Simulation summary

ωB97M-V//ωB97X-D3(BJ) run on the gas-phase dissociative electron attachment e⁻ + TiBr3 → TiBr2 + Br⁻ (remark: not checked against measurements) finished: thermochemical threshold at 0 K = 0.32 eV
LAK + Boltzmann transport with a constant mean free path run on fcc Ir [Fm3̄m], r2SCAN structure (remark: the same calculation in r2SCAN missed its lab check; the mean Hall coefficient's sign depends on the scattering that is assumed) finished: initial slope dρ_H/dB of the ordinary Hall resistivity at 295 K (negative if electron-like) = -0.123 ×10⁻¹⁰ m³/C
rev-vdW-DF2 run on reaction of gaseous MoF₅ with 13/2 SiH₃Cl(g) to give solid MoSi₂, 5/4 SiF₄(g), 13/4 SiCl₂(g) and 39/4 H₂(g) (remark: this method missed its lab check, putting depositions too far uphill) finished: electronic contribution to the reaction energy = -3.36 eV, free energy change of the reaction at 200 °C, 1 bar of each gas = -7.15 eV, free energy change of the reaction at 300 °C, 1 bar of each gas = -7.85 eV, free energy change of the reaction at 400 °C, 1 bar of each gas = -8.56 eV
HSE run on near-interface O interstitial in SiO₂/Si(110), 0.3 Å into the Si from interface 1, bonded to 3 Si at charge +2, bonded to 2 Si at charge 0 (remark: one site in one model; one charge is only metastable; its depth differs with its charge; this method missed its lab check; includes rebonding) finished: vertical (Franck–Condon) transition level from charge state +1 to 0, above E_V of Si = 0.90 eV, energy gained by relaxing the defect in charge state 0 from the geometry of charge state +1 = 2.37 eV, configuration coordinate displacement ΔQ for the +1/0 transition = 16.6 amu^½ Å